WRu2Pt4 (C2/m) / DFT (r2SCAN) / plasma energy ħω_p: 4.80 eV / vF,rms: 3.68 ×10⁵ m/s / ρ·λ: 8.70 ×10⁻¹⁶ Ω m² / minimum plasma frequency: 4.39 eV / largest principal value of ωp: 5.18 eV / ρ × λ (best axis): 7.50 ×10⁻¹⁶ Ω m²
cubic Ti3RhAl2C (Fd-3m) / DFT (r2SCAN) / ε″ (interband, 3 eV): 14 / ε″ (interband, 5 eV): 8.6
monoclinic Li2CoO3 (C2/m) / r2SCAN+U / Weiss temperature θW: -20 K
tetragonal Y2Rh5ZnGa2 (P4/mbm) / DFT (r2SCAN) / mean atoms-in-molecules (AIM) basin volume for Y: 14.1 Å³ / mean atoms-in-molecules (AIM) basin volume for Rh: 19.7 Å³ / mean atoms-in-molecules (AIM) basin volume for Zn: 13.2 Å³ / mean atoms-in-molecules (AIM) basin volume for Ga: 12.1 Å³
Nb2Co2Ga (Immm) / DFT (r2SCAN) / number of electrons in occupied 4d states per Nb atom: 4.2 / occupied Nb 4d band center relative to the Fermi level: -2.50 eV / number of electrons in occupied 3d states per Co atom: 7.9 / occupied Co 3d band center relative to the Fermi level: -2.13 eV / number of electrons in occupied 4s states per Ga atom: 1.1 / occupied Ga 4s band center relative to the Fermi level: -7.61 eV
Au2Am(SO4)4 (C2/m) / DFT (r2SCAN) / ΔE_hull: 3 meV atom⁻¹ / atomization energy per atom: 4.26 eV atom⁻¹ / theoretical density: 5.13 g/cm³ / formation energy per atom including spin-orbit coupling: -1.382 eV atom⁻¹
tetragonal Zr2Ti2BiSb (I4mm) / DFT (r2SCAN) / Ti–Sb nearest-neighbor distance: 2.85 Å / Ti–Bi nearest-neighbor distance: 2.92 Å / Zr–Sb nearest-neighbor distance: 2.93 Å
Na3Hg2 (P42/mnm) / DFT (r2SCAN) / average partial charge on sodium by Bader partitioning: 0.75 e / average partial charge on mercury by Bader partitioning: -1.12 e
ErCo2Si2 (I4/mmm) / DFT (r2SCAN) / Er 5d projected DOS at the Fermi level (states/eV per Er atom): 0.43 / Co 3d projected DOS at the Fermi level (states/eV per Co atom): 0.54 / Si 3p projected DOS at the Fermi level (states/eV per Si atom): 0.17
Sr3Au8 (Immm) / DFT (r2SCAN) / ε″ (interband, 0.5 eV): 67 / ε″ (interband, 0.75 eV): 37 / ε″ (interband, 1 eV): 23 / ε″ (interband, 1.25 eV): 20 / ε″ (interband, 1.5 eV): 19 / ε″ (interband, 2 eV): 8.8
SrCu4S3 (Cmcm) / r2SCAN+SOC / SOC-induced valence-band spin splitting: 0.00 meV / k-linear spin-splitting coefficient of the valence band: 0.00 eV Å / conduction-electron spin splitting: 0.00 meV / spin-splitting coefficient αCB: 0.00 eV Å
monoclinic MoPd6Pt2 (C2/m) / DFT (r2SCAN) / stiffness matrix element C11: 282 GPa / stiffness matrix element C12: 180 GPa / stiffness matrix element C13: 178 GPa / stiffness matrix element C22: 298 GPa / stiffness matrix element C23: 191 GPa / stiffness matrix element C33: 288 GPa
rhombohedral SrNi(SeO4)2 (R-3) / r2SCAN+U / ΔE_hull: 48 meV atom⁻¹ / theoretical density: 4.72 g/cm³
cubic double perovskite BaBiO3 / DFT (r2SCAN) / elastic shear modulus: 60.8 GPa / Young's modulus: 156 GPa / Poisson's ratio: 0.29 / theoretical density: 7.84 g/cm³ / bulk modulus B: 121 GPa / universal anisotropy index A^U: 0.50; vs lab value: BaBiO3 (C2/m): bulk modulus 157 GPa (high-pressure X-ray diffraction); BaBiO3 (orthorhombic): density 7.88 g/cm³
monoclinic TlNiFe2Cl8 (Cm) / r2SCAN+U+rVV10 / E_f: -1.05 eV atom⁻¹
rhombohedral PdRhTe6 (R-3) / r2SCAN+rVV10 / number of electrons in occupied 4d states per Pd atom: 9.1 / occupied Pd 4d band center relative to the Fermi level: -4.01 eV / number of electrons in occupied 4d states per Rh atom: 8.3 / occupied Rh 4d band center relative to the Fermi level: -3.13 eV / number of electrons in occupied 5s states per Te atom: 1.9 / occupied Te 5s band center relative to the Fermi level: -11.62 eV
rhombohedral Sc8CTe4S3 (R-3m) / DFT (r2SCAN) / absorptive part ε2 of the interband dielectric function averaged from 800 to 2500 nm: 17
tetragonal LaCoPN (P4/nmm) / DFT (r2SCAN) / compression modulus: 164 GPa
tetragonal PtBe12 (I4/mmm) / DFT (r2SCAN) / E_f: -0.09 eV atom⁻¹
In6GaSn5 (Immm) / DFT (r2SCAN) / In 5s projected DOS at the Fermi level (states/eV per In atom): 0.11 / In 5p projected DOS at the Fermi level (states/eV per In atom): 0.23 / Ga 4s projected DOS at the Fermi level (states/eV per Ga atom): 0.075 / Ga 4p projected DOS at the Fermi level (states/eV per Ga atom): 0.29 / Sn 5s projected DOS at the Fermi level (states/eV per Sn atom): 0.072 / Sn 5p projected DOS at the Fermi level (states/eV per Sn atom): 0.37
orthorhombic Y6Zn5Si (Cmmm) / DFT (r2SCAN) / volume-normalised absorption cross-section of a small spherical particle in water over 400–700 nm: 15 μm²/μm³ / volume-normalised absorption cross-section of a small spherical particle in water over 700–1350 nm: 4.6 μm²/μm³
trigonal MnSeF (P3m1) / hybrid DFT (HSE06) / computed band gap in one spin channel: 3.20 eV
Ba2PuTiO6 (Fm-3m) / hybrid DFT (HSE06) / computed lowest direct bandgap: 3.43 eV
LaMgPd2 (Pmmn) / DFT (r2SCAN) / abs(CQ) for Mg: 8.58 MHz / highest zero-field quadrupole resonance frequency of the Mg nuclei: 2.49 MHz / Pd-site Vzz: 6.34 ×10²¹ V/m² / (Vxx − Vyy)/Vzz at the Pd site: 0.30 / abs(CQ) for Pd: 101 MHz / highest zero-field quadrupole resonance frequency of the Pd nuclei: 29.8 MHz